First-principles data

r²SCAN+D3(BJ) predicts that rhombohedral NbBSe (space group R-3m, no. 166) has a unit-cell edge length a of 3.239 Å, a c-axis length of 29.62 Å, a mass per unit volume of 6.764 g cm⁻³, an average distance from each atom to its closest neighbor of 2.294 Å and an average layer-to-layer distance of 9.875 Å.
r2SCAN meta-GGA predicts that Al-site Sn (site 1 of 5) in trigonal WMoAl10 (space group P312, no. 149) (1 in 30) has a unit-cell edge length a of 4.897 Å, a c-axis length of 8.855 Å, an average distance from the dopant site to its 12 nearest neighbors of 2.847 Å and a volume change per atom of 1.595 %.
GGA-PBEsol gives monoclinic Pb2SnSTe2 (space group Cm, no. 8) a unit-cell edge length a of 7.602 Å, a unit-cell parameter b of 4.389 Å, a c-axis length of 10.73 Å, a mass per unit volume of 7.607 g cm⁻³, an average distance from each atom to its closest neighbor of 3.058 Å and a Te–neighbour distance averaged over the 6 closest atoms of 3.183 Å.
r2SCAN meta-GGA gives Ni substituting for Co in BaCoGa6 (space group P4/mmm) (1 in 4) a unit-cell edge length a of 4.311 Å, a c-axis length of 8.215 Å, an average distance from the dopant site to its 8 nearest neighbors of 2.540 Å and a volume change per atom of 0.072 %.